First-principles data

Formula & Symmetry & Method & Result \\
\hline
MgCdZn2S4 & I-42m & r2SCAN meta-GGA & S c-axis RMS displacement at 298 K 0.097 Å; u$_{rms}$,⊥c(S, 298 K) 0.099 Å \\
CoF$_3$Na & Cmcm & r2SCAN+U & rms displacement of F along the a axis at 298 K 0.100 Å; root-mean-square displacement of fluorine atoms along b at 298 K 0.106 Å; F c-axis RMS displacement at 298 K 0.109 Å \\
Li2CaGeO4 & I-42m & r2SCAN meta-GGA & O c-axis RMS displacement at 298 K 0.099 Å; u$_{rms}$,⊥c(O, 298 K) 0.080 Å \\
Y2Se3 & Fddd & r2SCAN+rVV10 & rms displacement of Y along the a axis at 298 K 0.096 Å; root-mean-square displacement of yttrium atoms along b at 298 K 0.092 Å; Y c-axis RMS displacement at 298 K 0.090 Å; rms displacement of Se along the a axis at 298 K 0.096 Å; root-mean-square displacement of selenium atoms along b at 298 K 0.093 Å; Se c-axis RMS displacement at 298 K 0.095 Å \\
GaIn$_7$O$_{12}$ & C2/c & r2SCAN meta-GGA & rms displacement of O along the a axis at 298 K 0.073 Å; root-mean-square displacement of oxygen atoms along b at 298 K 0.073 Å; O c-axis RMS displacement at 298 K 0.073 Å \\
CaO$_6$Sn$_2$Sr & Pmc2$_1$ & r2SCAN meta-GGA & rms displacement of Sn along the a axis at 298 K 0.053 Å; root-mean-square displacement of tin atoms along b at 298 K 0.054 Å; Sn c-axis RMS displacement at 298 K 0.053 Å; rms displacement of O along the a axis at 298 K 0.085 Å; root-mean-square displacement of oxygen atoms along b at 298 K 0.082 Å; O c-axis RMS displacement at 298 K 0.084 Å \\
strontium copper tetrasilicate (SrCuSi$_4$O$_{10}$) & P4/ncc & r2SCAN meta-GGA & Sr c-axis RMS displacement at 298 K 0.089 Å; u$_{rms}$,⊥c(Sr, 298 K) 0.096 Å; Cu c-axis RMS displacement at 298 K 0.105 Å; u$_{rms}$,⊥c(Cu, 298 K) 0.068 Å; Si c-axis RMS displacement at 298 K 0.090 Å; u$_{rms}$,⊥c(Si, 298 K) 0.074 Å \\
samarium oxychloride (SmOCl) & P4/nmm & r2SCAN meta-GGA & Sm c-axis RMS displacement at 298 K 0.078 Å; u$_{rms}$,⊥c(Sm, 298 K) 0.069 Å; O c-axis RMS displacement at 298 K 0.091 Å; u$_{rms}$,⊥c(O, 298 K) 0.072 Å; Cl c-axis RMS displacement at 298 K 0.096 Å; u$_{rms}$,⊥c(Cl, 298 K) 0.112 Å \\
C$_2$MnO$_6$Zn & R$\bar{3}$ & r2SCAN+U & O c-axis RMS displacement at 298 K 0.102 Å; u$_{rms}$,⊥c(O, 298 K) 0.081 Å \\
LiBa2B5O10 & P21/m & r2SCAN meta-GGA & rms displacement of B along the a axis at 298 K 0.079 Å; root-mean-square displacement of boron atoms along b at 298 K 0.081 Å; B c-axis RMS displacement at 298 K 0.086 Å; rms displacement of O along the a axis at 298 K 0.103 Å; root-mean-square displacement of oxygen atoms along b at 298 K 0.092 Å; O c-axis RMS displacement at 298 K 0.103 Å \\
HoPtSn & P$\bar{6}$2m & r2SCAN meta-GGA & Ho c-axis RMS displacement at 298 K 0.078 Å; u$_{rms}$,⊥c(Ho, 298 K) 0.079 Å; Pt c-axis RMS displacement at 298 K 0.090 Å; u$_{rms}$,⊥c(Pt, 298 K) 0.075 Å; Sn c-axis RMS displacement at 298 K 0.074 Å; u$_{rms}$,⊥c(Sn, 298 K) 0.072 Å \\
CaLiN & Pnma & r2SCAN meta-GGA & rms displacement of N along the a axis at 298 K 0.090 Å; root-mean-square displacement of nitrogen atoms along b at 298 K 0.083 Å; N c-axis RMS displacement at 298 K 0.086 Å \\